Calculated properties

r2SCAN + SOC predicts that MgZrN<sub>2</sub> (I4<sub>1</sub>/amd) (remark: The undoped crystal's own electrons and holes change the coefficient by 10 μV/K or more up to 10¹⁸ per cm³ at 900 K, and the second set's often at heavier doping and lower temperature too. Those values hang on the gap, and on giving electrons and holes the same relaxation time. r2SCAN usually makes a gap too narrow. HSE06 gives these bands a gap of 1.57 eV) has a Seebeck coefficient S<sub>a</sub> of the undoped material at 600 K of -449 μV/K, a Seebeck coefficient S<sub>a</sub> of the undoped material at 900 K of -303 μV/K, a thermoelectric power of the undoped crystal parallel to the c axis at 600 K of 307 μV/K and a thermoelectric power of the undoped crystal parallel to the c axis at 900 K of 233 μV/K.

r2SCAN and HSE06 predicts that CoCr2Se3S (Cm) (remark: signs depend on the cell's orientation) has a piezoelectric matrix element d<sub>31</sub> (strain-charge form) of 0.4 pC/N, a piezoelectric matrix element d<sub>32</sub> (strain-charge form) of -0.2 pC/N, a piezoelectric matrix element d<sub>33</sub> (strain-charge form) of 0.1 pC/N and a piezoelectric matrix element d<sub>35</sub> (strain-charge form) of 1.3 pC/N.

r2SCAN+U gives NiSe<sub>3</sub>O<sub>9</sub> (Cc) a computed electronic band gap E<sub>g</sub> in the nonpolar reference state of 2.23 eV.

r2SCAN+U predicts that Ba<sub>3</sub>Ta<sub>2</sub>VO<sub>9</sub> (P-3m1) has a root-mean-square displacement of Ba along one axis at 0 K of 0.035 angstrom, a root-mean-square displacement of Ta along one axis at 0 K of 0.026 angstrom, a root-mean-square displacement of V along one axis at 0 K of 0.037 angstrom and a root-mean-square displacement of O along one axis at 0 K of 0.057 angstrom.